First-principles data

Cu6NiSn in Pmmn, nonmagnetic calculation; r2SCAN; mass per unit volume 9.17 g/cm³; cohesive energy 3.94 eV per atom; density of states at the Fermi level 0.356 per eV per atom
GeO6Sn2 in P321; r2SCAN+rVV10; mass per unit volume 6.87 g/cm³; energy above the lowest-energy combination of other phases 9 meV per atom; cohesive energy 5.05 eV per atom